DFT results

orthorhombic Hf11O24V (Pmm2) by r2SCAN meta-GGA => electron band mass 3.53 m0
CaSrHf2O6 (Pmm2) by GGA-PBE => theoretical smallest valence-to-conduction band gap at the same k-point 4.041 eV
monoclinic NaSbSe2 (P2/c) by GGA-PBE => cell volume per atom 28 A^3/atom
orthorhombic Ga4Na9 (Cmcm), under 1 GPa by DFT-LDA (remark: doubtful) => density of states N(E) averaged over approximately EF ± 0.4 eV 0.393 states/eV per atom
orthorhombic BiSe4Ta (Cmmm) by MACE-MPA-0 (machine-learned potential) (remark: without LO-TO splitting) => ω_max(Γ) 216 cm-1
hexagonal N2WZr (P-6), -3% (0001) biaxial strain by PET-OMat-S (machine-learned potential) => cell volume per atom 11 A^3/atom
Sn2Ge3Si3 (Cm), +2.4% uniaxial strain along [100], other dimensions held by GGA-PBEsol => density of states N(E) averaged over approximately EF ± 0.4 eV 0.074 states/eV per atom, strain energy 5.757 meV/atom, uniaxial stress (+ tensile, − compressive) 3.041 GPa
rhombohedral CoOTeZn (R3m), +1% (0001) biaxial strain by SevenNet-l3i5 (machine-learned potential) => cell volume per atom 16 A^3/atom